Task: estimate the GGA-PBE result for an O substitutional on N (next to 3 Sn and 1 Zr) in rhombohedral Zr₃Sn₃N₈ (#166) (1 of 16 replaced).
Answer: substitution energy E_sub -2.02 eV

Q: What does GGA-PBE give for monoclinic ScInO₃ (100) (#12) (11.5-Å-thick slab)?
A: The CBM depth below vacuum is 4.23 eV.

Task: estimate the PET-MAD-S 1.6+D3(BJ) (machine-learned potential) result for monoclinic ordered W₁.₅Mo₀.₅SO₃ (#8).
Answer: volume per atom 13.3 A^3/atom

Task: estimate the r²SCAN result for the (100) surface of PtPdSi (I-4m2) (4.0 Å film).
Answer: D(E) averaged from about 0.2 eV below to about 0.2 eV above E_F 0.398 states/eV per atom

Task: estimate the HSEsol result for tetragonal LiPbN (#131).
Answer: calculated band-gap energy 0.00 eV

Task: estimate the PET-OMat-S (machine-learned potential) result for Nowotny–Juza LiMgAs.
Answer: volume per atom 19.9 A^3/atom

Task: estimate the DFT-LDA result for a nanosheet of rhombohedral PbSnGeTe₄ (#160) (number of layers: 1).
Answer: calculated band-gap energy 0.00 eV

Q: What does GGA-PBEsol give for La4Sn2Pb (I-42d)?
A: The D_calc is 7.282 g/cm^3, the mean nearest-neighbor separation is 3.226 Å, the a-axis lattice constant is 9.688 Å, the c lattice constant is 9.721 Å, the avg. distance from Pb to its 8 NNs is 3.375 Å and the avg. distance from Sn to its 8 NNs is 3.354 Å.